First-principles data

HSE06 gives a (100) slab of Ir8Cu (I4/mmm, No. 139) (film thickness 16.2 Å) a WF of 4.76 eV.

r²SCAN predicts that a (10-10) slab of BaPd2Au (R-3m, No. 166) (film thickness 5.3 Å) has a WF of 3.37 eV.

rev-vdW-DF2 gives a (100) slab of WPt2Ni (I4/mmm, No. 139) (film thickness 9.5 Å) a WF of 5.58 eV.

PBEsol predicts that the (100) surface of La4SSe5 (Immm) (6.5 Å film) has a WF of 4.08 eV.

r²SCAN gives the (100) surface of TaRh2Ni (I4/mmm) (5.8 Å film) a WF of 4.54 eV.

r²SCAN predicts that a (010) slab of Sr2PdGe2 (C2/m, No. 12) (film thickness 6.6 Å) has a WF of 3.28 eV.

r²SCAN predicts that a (010) slab of Sr5AgO6 (C2/m, No. 12) (film thickness 10.5 Å) has a WF of 2.46 eV.

LDA gives a (010) slab of CaMgCu (P21/c, No. 14) (film thickness 8.5 Å) a WF of 3.23 eV.